Computed values

gaseous CoFCl(tmeda)⁻, triplet, in loosely held pieces, anion of: chlorofluoro(tetramethylethylenediamine)cobalt | ωB97X-D3(BJ) | Co–F separation 1.832 Å | Co–Cl separation 2.170 Å | minimum internuclear distance r_min(Co–N) 4.367 Å